First-principles data

When a Si atom (bonded to 4 Si at 2.33 to 2.36 Å; 2.6 Å from the defect's centre; 7.9 Å into the Si from the other interface) at interstitial H (charge -1; 8.5 Å into the Si from the interface) in a stack of SiO2 on Si(111) is calculated with PBEsol ΔSCF on HSE06 geometries (remark: atoms' shifts narrowly missed their lab check; one small model of the interface; the frozen core made Si's shifts 12% too large in test molecules), the core-level Si 2p binding-energy shift (relative to the same atom without the defect) is -0.48 eV, the initial-state part of the Si 2p shift (relative to the same atom without the defect) is -0.45 eV and the final-state (screening) part of the Si 2p shift (relative to the same atom without the defect) is -0.03 eV.